crystal & symmetry & system & functional & remark & result \\
\hline
In3GaAs3Sb & Pmm2 & Si substituting for As (next to 2 Ga and 2 In), 1 in 12 & BEEF-vdW & doubtful & substitution energy 1.21 eV \\
plutonium trichloride & - & Te dopant on a Cl site (2-fold site) in a sheet, 1 in 24 & PBEsol & doubtful & net spin moment of the cell 39 μB \\
YGaAl6N8 & P-42m & neutral N vacancy (next to 3 Al and 1 Y), 32-atom cell & LDA & doubtful: the moment doesn't fit the electron count, so bands are partly filled on this k-mesh & net spin moment of the cell 0.810 μB; largest spin moment on one atom 0.157 μB \\
VMoRu & P4/nmm & (110) surface, 8.5 Å film & r2SCAN & - & mean distance to the nearest neighbour 2.474 Å; distance between the film's outermost nuclei 6.511 Å; shortest distance between two atoms 2.339 Å \\
Ga5PAs4 & I-4m2 & - & PBEsol & - & transverse speed of sound in a polycrystal 2.972 km/s; elastic Debye temperature 349.6 K \\
BiAg$_{6}$La$_{6}$Sb$_{5}$ & No. 36 & far pair & r2SCAN & - & theoretical gap between filled and empty levels 0.000 eV \\
Bi$_{5}$Au$_{3}$Sb & No. 157 & neutral missing Bi atom (3-fold site), 27-atom cell, from the pure elements & r2SCAN & doubtful: it includes the strain energy of another functional's geometry & defect formation energy -0.07 eV \\
AlHg$_{2}$AgTe$_{4}$ & No. 121 & Zn dopant on a Hg site, 1 in 8 & PBEsol & - & theoretical widest gap near the Fermi level 0.218 eV; theoretical gap between filled and empty levels 0.218 eV \\
CoHf$_{2}$Ge$_{2}$ & No. 127 & (100) face, 6.2 Å film & HSEsol & - & density of states within about 0.2 eV of the Fermi level 0.794 states/eV per atom \\
Hf2ZrO & C2 & - & PBEsol & - & density of states within about 0.4 eV of the Fermi level 0.602 states/eV per atom; energy of mixing from Zr3O and Hf3O in the P6322 structure 1.382 meV/atom \\
PbIr & No. 63 & - & PBEsol & - & density of states within about 0.4 eV of the Fermi level 0.598 states/eV per atom \\
silver tricyanomethanide & No. 46 & Ge dopant on a C site (site 3 of 3), 1 in 32 & r2SCAN+D3(BJ) & - & lattice constant a 7.942 Å; lattice constant b 9.648 Å; lattice constant c 6.299 Å; mean distance from the doped site to its nearest neighbour 1.693 Å; change in volume per atom 0.577 % \\
η-carbide-type Cu$_{2}$Ti$_{4}$O & - & Ta dopant on a Cu site, 1 in 8 & HSE06 & doubtful: it includes the strain energy of another functional's geometry & substitution energy 1.22 eV \\
YLaSbTe & No. 160 & - & r2SCAN & - & lattice constant a 4.491 Å; lattice constant c 22.10 Å \\
FeRu$_{2}$V$_{5}$ & No. 139 & (100) face, 8.3 Å film & HSE06 & - & work function 4.84 eV \\
NbCoAs & Pnma & (010) surface, 5.6 Å film & HSE06 & doubtful: it includes the strain energy of another functional's geometry & surface energy 2.29 J/m² \\
CuPN2 & I-42d & - & HSE06 & - & theoretical widest gap near the Fermi level 3.332 eV; theoretical gap between filled and empty levels 3.332 eV \\
Zn$_{5}$Cd$_{5}$S$_{8}$Se$_{2}$ & No. 8 & neutral missing Zn atom (site 4 of 5), 40-atom cell & DSH & doubtful: the moment doesn't fit the electron count, so bands are partly filled on this k-mesh & theoretical widest gap near the Fermi level 1.852 eV; theoretical gap between filled and empty levels 0.000 eV; net spin moment of the cell 0.992 μB; largest spin moment on one atom 0.321 μB \\
Sn$_{4}$Zn$_{4}$AsP$_{5}$Sb$_{2}$ & No. 1 & - & SevenNet-0 (machine-learned potential) & - & transverse speed of sound in a polycrystal 1.900 km/s; elastic Debye temperature 216.0 K \\
Mo$_{6}$Nb$_{5}$Ti & No. 71 & (001) face, 20.3 Å film & vdW-DF3-opt2 & - & density of states within about 0.2 eV of the Fermi level 0.868 states/eV per atom \\
Cs5KBi2 & P-6m2 & Na substituting for K, 1 in 4 & PBEsol & - & density of states within about 0.4 eV of the Fermi level 0.474 states/eV per atom \\
Mg2PbMnO6 & R3 & - & HSE06 & - & largest spin moment on one atom 2.957 μB \\
Pd$_{6}$S & No. 163 & neutral Pd interstitial, 42-atom cell, Pd-rich & r2SCAN+SOC & doubtful: it includes the strain energy of another functional's geometry & defect formation energy 2.83 eV \\
Cu$_{2}$LiNa$_{3}$As$_{2}$ & No. 6 & - & PBEsol & - & elastic Debye temperature 278.6 K; hole mass (harmonic mean over directions) 0.468 m_e \\